We ran HSE06 on orthorhombic CsAuTe in Pmma, orthorhombic and found that its computed E_gap is 1.82 eV. When RbFeF4 in Pbcm is calculated with r²SCAN+U, the computed E_gap is 3.57 eV.